Crystal & Space group & Case & Method & Surface formation energy [J/m^2] \\
\hline
hexagonal Sb2Te(01-12) surface & - & - & r2SCAN+D4 & 0.43 \\
BaPd3Cu2 & P6/mmm & (10-11) surface & r2SCAN+rVV10 & 1.59 \\
MgRh3 & Imm2 & (010) surface & GGA-PBEsol & 2.18 \\
Zr3CN2(10-12) surface & P-3m1 & - & r²SCAN & 1.64 \\
MgBe2Te3 & Cmc21 & (010) surface & r2SCAN+rVV10 & 0.47 \\
YOsB4(041) surface & Pbam & - & r2SCAN+rVV10 & 2.55 \\
LaIr2In7(001) surface & I4/mmm & - & r²SCAN & 0.82 \\
LiNbO3-type zinc metastannate(10-17) surface & R3c & - & r2SCAN+rVV10 & 1.87 \\